AcBiV2O8 (space group I-4m2) was studied in r2SCAN meta-GGA, where its electron density of states mass equals 3.4 m_e, its effective density of conduction states at 300 K equals 1.6e+20 per cm³, its distance to the next conduction band equals 0.27 eV, its hole mass equals 4.0 m_e, its hole density of states mass equals 6.7 m_e and its effective density of valence states at 300 K equals 4.3e+20 per cm³.